Computed values

Compound & Symmetry & System & Functional & Directionally averaged hole effective mass (harmonic mean) [m_e] & E(ε) − E(0) [meV/atom] & Average of the two in-plane principal stresses (tension taken as positive) [GPa] \\
\hline
GeC3O8 & C2 & +1.5% biaxial strain in the (001) plane & PBEsol & 2.029 & 1.586 & 2.420 \\